First-principles data

We ran PBEsol on randomly placed Os atoms on Si sites in OsSi (Pm-3m) (6.1 per 100 lattice sites, or 12% of the Si sites, begun with parallel moments) (remark: relaxed without spin) and found that its typical nearest-neighbour Si–Si separation is 2.89 angstrom, its typical shortest Si–Os distance for each Si atom is 2.46 angstrom and its typical nearest-neighbour Os–Os separation is 2.75 angstrom.